DFT results

* Cl/Al(111) at a coverage of 10.9 atoms/nm², recoil ejection of AlCl from the surface, kick along the outward normal to the group fragment of 1 Al and 1 Cl as a whole with ligands that it shared with its neighbours, which has 7 Al-Al and 1 Cl-Al bonds to the surface and whose Al lies 5.66 Å below the highest atom, 0.83 nm² cell at 0 K, one trajectory after a recoil of 3.125 eV: r2SCAN molecular dynamics rise of the fragment of 1 Al and 1 Cl (at 17.06 fs) 0.51 Å, rise of the fragment of 1 Al and 1 Cl (at 36.17 fs) 1.03 Å, rise of the fragment of 1 Al and 1 Cl (at 57.13 fs) 1.52 Å, rise of the fragment of 1 Al and 1 Cl (at 81.34 fs) 2.03 Å, rise of the fragment of 1 Al and 1 Cl (at 111.74 fs) 2.56 Å, rise of the fragment of 1 Al and 1 Cl (at 145.71 fs) 3.02 Å